Calculated properties

When rhombohedral CsCd2BO3BrCl (R3, no. 146) is calculated with r2SCAN, the V/N is 28 Å3/atom.